Calculated properties

## thermal ALD of Ru on Ru(10-15) from RuCp2, then HCOOH, doses: 10 Pa for 2 s then 100 Pa for 10 s, with 5 s purges
a mean-field microkinetic model on RPBE//rev-vdW-DF2 (worse than guessing on published processes) results
remark: this model missed its lab check; every site acts as a step edge in the model; the precursor already loosens a ligand as it lands; the model has no sink for the precursor's carbon, so any that stays limits growth; no sign that the precursor is stable
highest temperature of the ALD window (scanned from 50 to 400 °C): 400 °C

## thermal ALD of Co on Co(0001) from Co(acac)2, then O2, doses: 10 Pa for 2 s then 100 Pa for 10 s, with 5 s purges, acac: acetylacetonate
a mean-field microkinetic model on rev-vdW-DF2 (worse than guessing on published processes) results
remark: this model missed its lab check; the growth of metal is probably false, as such processes give oxides; may miss an oxide, with no Hubbard U; the model has no sink for the precursor's carbon, so any that stays limits growth; no sign that the precursor is stable; saturation is unsure, as dense layers rebuild the surface; rests on which adsorbates are assumed to crowd each other; the precursor may go on decomposing, so the real window may end far lower; the film may be impure
highest temperature of the ALD window (scanned from 50 to 400 °C): 400 °C

## thermal atomic layer deposition of Ir on Ir(100) using Ir(CH2CHCH2)3, O2 and H2, pulsed in that order, doses: 10 Pa for 2 s then 100 Pa for 10 s then 100 Pa for 10 s, with 5 s purges
a mean-field microkinetic model on r2SCAN+rVV10//rev-vdW-DF2 (worse than guessing on published processes) results
remark: this model missed its lab check; the model has no sink for the precursor's carbon, so any that stays limits growth; no sign that the precursor is stable
highest temperature of the ALD window (scanned from 50 to 400 °C): 400 °C

## plasma-free ALD of Rh on Rh(100) with (ethylcyclopentadienyl)(1,3-cyclohexadiene)Rh(I) dosed first and H2 second, doses: 10 Pa for 2 s then 100 Pa for 10 s, with 5 s purges, chd: 1,3-cyclohexadiene
a mean-field microkinetic model on r2SCAN+rVV10//rev-vdW-DF2 (worse than guessing on published processes) results
remark: this model missed its lab check; the model has no sink for the precursor's carbon, so any that stays limits growth; no sign that the precursor is stable
highest temperature of the ALD window (scanned from 50 to 400 °C): 400 °C